DFT results

Formula; Case; Theory; Remark; ²⁹Si Fermi contact term [MHz]; Silicon-29 dipolar hyperfine coupling constant (A∥ − A_iso)/2 [MHz]
4H-SiC; S_C defect, 4H polytype, charge +1, spin 1/2, on the hexagonal site of C, about Cs symmetry, nucleus: Si with 4 C at 1.88 to 1.89 Å, 2.71 Å from the atom with the most spin, mean of 2 alike; r2SCAN on HSE06 geometries; "rough, as it's sensitive to the k-mesh; the isotropic part lacks core polarization"; -17.6; -1.38